Within r2SCAN meta-GGA, Ge₂C in P4₂/ncm, no. 138 is found to have a density of 5.49 g cm⁻³, an energy above the convex hull of competing phases of 399 meV/atom and a cohesion energy of 4.73 eV per atom.
BaMn2P2 in I4/mmm was studied in r2SCAN+rVV10, where its density equals 4.91 g cm⁻³, its energy above the convex hull of competing phases equals -209 meV/atom and its cohesion energy equals 4.31 eV per atom.
ZrCu₂Zn in Fm-3m, no. 225 was studied in r2SCAN meta-GGA, where its density equals 8.06 g cm⁻³, its energy above the convex hull of competing phases equals -8 meV/atom, its cohesion energy equals 3.98 eV per atom and its electronic density of states at the Fermi level N(EF) equals 0.31 per eV per atom.
Within r2SCAN meta-GGA, K₂Al₂Sb₂O₇ in R-3m, no. 166 is found to have a density of 3.50 g cm⁻³, an energy above the convex hull of competing phases of 25 meV/atom and a cohesion energy of 4.92 eV per atom.
Within DFT (PBE), Li₃NiCu₂Al₃ in P-62m, no. 189 is found to have a density of 3.86 g cm⁻³, an energy above the convex hull of competing phases of 79 meV/atom, a cohesion energy of 3.23 eV per atom and an electronic density of states at the Fermi level N(EF) of 0.38 per eV per atom.
Within r2SCAN+rVV10, CsCuTe in P6₃/mmc, no. 194 is found to have a density of 5.47 g cm⁻³, an energy above the convex hull of competing phases of 44 meV/atom and a cohesion energy of 3.16 eV per atom.
TlSbSe₂ in R3m, no. 160 was studied in r2SCAN meta-GGA, where its density equals 6.89 g cm⁻³ and its cohesion energy equals 2.80 eV per atom.
Na₃RhSi in P4/mmm, no. 123 was studied in r2SCAN meta-GGA, where its density equals 2.50 g cm⁻³, its energy above the convex hull of competing phases equals 7 meV/atom, its cohesion energy equals 3.02 eV per atom and its electronic density of states at the Fermi level N(EF) equals 0.36 per eV per atom.
AuBiPo₂ in R-3m, no. 166 was studied in r2SCAN+rVV10, where its density equals 11.33 g cm⁻³, its energy above the convex hull of competing phases equals 93 meV/atom, its cohesion energy equals 2.82 eV per atom and its electronic density of states at the Fermi level N(EF) equals 0.45 per eV per atom.
Bi₂O₃ in P-3m1, no. 164 was studied in r2SCAN meta-GGA, where its density equals 6.36 g cm⁻³. Experiment gives Bi2O3 (P21/c) a density of 9.33 g/cm³ (296.45 K).
Within r2SCAN meta-GGA, BaIrGeH in P3m1, no. 156 is found to have a density of 8.10 g cm⁻³, an energy above the convex hull of competing phases of 147 meV/atom, a cohesion energy of 4.38 eV per atom and an electronic density of states at the Fermi level N(EF) of 0.30 per eV per atom.
Cd₃I₄BrCl in Pmmn, no. 59 was studied in r2SCAN+rVV10, where its density equals 5.37 g cm⁻³ and its cohesion energy equals 2.20 eV per atom.
GaPH₂Br₂ in C222₁, no. 20 was studied in r2SCAN meta-GGA, where its density equals 2.97 g cm⁻³ and its cohesion energy equals 2.79 eV per atom.
CaSiP₂ in Fdd2, no. 43 was studied in r2SCAN+rVV10, where its density equals 2.50 g cm⁻³ and its cohesion energy equals 4.34 eV per atom.
Within r2SCAN meta-GGA, PbZrO₃ in Pbam, no. 55 is found to have a density of 8.00 g cm⁻³, an energy above the convex hull of competing phases of 34 meV/atom and a cohesion energy of 6.12 eV per atom. As measured, it has a density of 8.3 g/cm³.
Within r2SCAN meta-GGA, CoBe₂ in I4/mmm, no. 139 is found to have a density of 5.13 g cm⁻³, an energy above the convex hull of competing phases of 26 meV/atom, a cohesion energy of 4.30 eV per atom and an electronic density of states at the Fermi level N(EF) of 0.28 per eV per atom.
Na5PS4Cl2 in Amm2 was studied in r2SCAN+rVV10, where its density equals 2.04 g cm⁻³, its energy above the convex hull of competing phases equals 51 meV/atom and its cohesion energy equals 3.38 eV per atom.
CuH in P6₃mc, no. 186 was studied in r2SCAN meta-GGA, where its density equals 6.81 g cm⁻³, its energy above the convex hull of competing phases equals 116 meV/atom and its cohesion energy equals 3.00 eV per atom. In the lab, it shows a density of 6.39 g/cm³ (wurtzite).
Within r2SCAN meta-GGA, CaPt₅ in P6/mmm, no. 191 is found to have a density of 15.50 g cm⁻³, an energy above the convex hull of competing phases of -27 meV/atom, a cohesion energy of 5.67 eV per atom and an electronic density of states at the Fermi level N(EF) of 0.52 per eV per atom.
Within r2SCAN meta-GGA, CuAl₂SbSe₂ in Cmc2₁, no. 36 is found to have a density of 4.56 g cm⁻³, an energy above the convex hull of competing phases of 98 meV/atom and a cohesion energy of 3.65 eV per atom.
Within r2SCAN meta-GGA, SrSn₃ in Pm-3m, no. 221 is found to have a density of 6.49 g cm⁻³, a cohesion energy of 3.26 eV per atom and an electronic density of states at the Fermi level N(EF) of 0.245 per eV per atom.
Within r2SCAN+D4, NbOBr₂ in P-1, no. 2 is found to have a density of 4.79 g cm⁻³.
Within r2SCAN+D3, BaN₂ in I4/mmm, no. 139 is found to have a density of 5.03 g cm⁻³, an energy above the convex hull of competing phases of 25 meV/atom and an electronic density of states at the Fermi level N(EF) of 0.56 per eV per atom.
maleevite (BaSi₂B₂O₈) was studied in r2SCAN meta-GGA, where its density equals 3.75 g cm⁻³, its energy above the convex hull of competing phases equals -14 meV/atom and its cohesion energy equals 6.57 eV per atom.
CdZrBr₆ in P-31c, no. 163 was studied in r2SCAN+D4, where its density equals 4.36 g cm⁻³ and its energy above the convex hull of competing phases equals 8 meV/atom.
Within r2SCAN meta-GGA, CsSnSb in P6₃mc, no. 186 is found to have a density of 4.94 g cm⁻³, an energy above the convex hull of competing phases of -2 meV/atom and a cohesion energy of 2.61 eV per atom.
Within r2SCAN meta-GGA, Li₅H in R-3m, no. 166 is found to have a density of 0.61 g cm⁻³, an energy above the convex hull of competing phases of 37 meV/atom, a cohesion energy of 1.82 eV per atom and an electronic density of states at the Fermi level N(EF) of 0.31 per eV per atom.
Within r2SCAN+rVV10, vacancy-ordered double perovskite Cs₂PdI₆ is found to have a density of 5.24 g cm⁻³, an energy above the convex hull of competing phases of -29 meV/atom and a cohesion energy of 2.58 eV per atom.
Within r2SCAN+rVV10, K₂TiS₃ in Cmcm, no. 63 is found to have a density of 2.37 g cm⁻³, an energy above the convex hull of competing phases of -36 meV/atom and a cohesion energy of 4.27 eV per atom.
ScSiCl in P4/nmm, no. 129 was studied in r2SCAN meta-GGA, where its density equals 3.13 g cm⁻³, its energy above the convex hull of competing phases equals 95 meV/atom, its cohesion energy equals 4.71 eV per atom and its electronic density of states at the Fermi level N(EF) equals 0.27 per eV per atom.
Within r2SCAN meta-GGA, ZrNbO₃(PO₄) in P-3, no. 147 is found to have a density of 2.98 g cm⁻³, an energy above the convex hull of competing phases of 68 meV/atom and a cohesion energy of 6.49 eV per atom.
Y2Ru3Ga in R-3m was studied in r2SCAN meta-GGA, where its density equals 8.51 g cm⁻³, its cohesion energy equals 5.45 eV per atom and its electronic density of states at the Fermi level N(EF) equals 0.596 per eV per atom.